When Cd2 Cu1 Ga1 Se4 (space group I-42m) is calculated with r2SCANh, the net spin moment is 0.00 μB/atom.
We ran r2SCAN on Np1 Pt2 Si2 (space group P4/nmm) (remark: the magnetic order is undecided) and found that its net spin moment is 0.00 μB/atom.
When Rb2VBr4F2 (space group I4/mmm) is calculated with r2SCAN+U+rVV10, the net spin moment is 0.00 μB/atom.
We ran r2SCAN+U on Cl6 Cu1 Fe1 (space group P2/m) and found that its net spin moment is 0.00 μB/atom.